{"formula": "ordered Hf0.2Ti0.8Ru", "sg": "P4/mmm", "xc": "DFT (r2SCAN)", "mean Bader charge (Hf) [e]": 1.53, "mean Bader charge (Ti) [e]": 1.45, "mean Bader charge (Ru) [e]": -1.47}